DFT results

## SiB6CP6 in R3m
r2SCAN+rVV10 results
mass density: 3.01 g/cc
energy relative to competing phases: 28 meV per atom
cohesive energy: 5.56 eV atom⁻¹
DOS(EF): 0.02 per eV per atom

## MgGa3As3Te in R3m
r2SCAN+rVV10 results
rigidity modulus: 32 GPa
Young's modulus: 81 GPa

## Tl5Ga11O24 in I4122, treated as non-magnetic
r²SCAN results
ΔHf: -1.62 eV atom⁻¹

## Hf4Ge2Si4SbTe in Amm2
GGA-PBEsol results
rigidity modulus: 78 GPa
Young's modulus: 192 GPa

## Ni3Cu in Pm-3m
r²SCAN results
bulk elastic modulus: 206 GPa

## In2Bi(10-12) slab in P63/mmc
r2SCAN+rVV10 results
γ_surf: 0.48 J/m^2

## Sc4TlPbB6 in P3m1
r²SCAN results
mass density: 6.62 g/cc
cohesive energy: 5.53 eV atom⁻¹
DOS(EF): 0.404 per eV per atom

## Mg2Hf2HgB7 in P-3m1
r²SCAN results
ΔHf: -0.61 eV atom⁻¹